Calculated properties

Compound & Space group & Method & Lattice constant a [Å] & Lattice constant c [Å] & lab value \\
\hline
rhombohedral Bi & R-3m & revPBE & 4.595 & 12.598 & a = 4.55, c = 11.86 Å (trigonal) \\